Formula, Symmetry, System, measured, Functional, Work function Φ [eV]
MnP-type NiSi, Pnma, "(001) surface, 8.3 Å film", NiSi (Pnma): work function = 4.84 eV, vdW-DF2, 4.96
YAsTe, Pnma, "(001) surface, 6.0 Å film", -, r2SCAN, 4.56
La2CuAl6Si4, R-3m, "(10-11) surface, 10.8 Å film", -, WC, 3.29
Ag2 Ca1 Ge2, I4/mmm, "(100)-oriented surface, 8.6 Å thick film", -, r2SCAN, 3.93